## fluorinated monoclinic HfO2(001) with 7.6 × 10¹⁴ bridging F atoms/cm², surface Hf atom (bonded to 4 O and 2 F, and to F of the adsorbate; 1.1 Å below the adsorbate-free surface's top heavy atom; one of 2 alike) beside reacted SiF4 (split into F3Si (on Hf and O) and F (on Hf)), coverage 0.95 per nm²
r²SCAN+rVV10 results
remark: one of several forms of this termination; the surface is metastable, as it has a lower form; other products may be lower
smallest bond length d(Hf–O): 1.92 Å
d_max(Hf–O): 2.22 Å
smallest bond length d(Hf–F): 2.09 Å
d_max(Hf–F): 2.16 Å
Hf–F bond length to the adsorbate: 2.38 Å